When Ba2PbWO6 [Fm-3m] is calculated with HSE06, the volume is 16.3 Å³ per atom.